Computed values

[PBEsol] MnPtCoNi₅ (P4/mmm): calculated band-gap energy = 0.00 eV
[r2SCAN] Nb₂N (R3̄m): calculated band-gap energy = 0.00 eV [lab value: Nb2N (phase not stated): band gap = 0 eV (a metal, no gap)]
[LDA] AsScSeTe2 (R-3m): calculated band-gap energy = 0.34 eV
[r2SCAN] Sr₃Ca₃PbS₈ (R3̄m): calculated band-gap energy = 0.58 eV
[HSE06] Rh₂Co₃Ni (C2/m), under uniaxial strain of +1% in the [001] direction: calculated band-gap energy = 0.00 eV
[HSE06] Ga₂Al₂PSb₃ (Fmm2): calculated band-gap energy = 1.11 eV
[r2SCAN] MgZnSe₂ (R3̄m): calculated band-gap energy = 0.85 eV
[HSE06] zinc-blende MgSe (F-43m), -1.2% biaxial strain in the (111) plane: calculated band-gap energy = 3.64 eV [lab value: unstrained MgSe (zincblende, F-43m): band gap = 4.0 eV]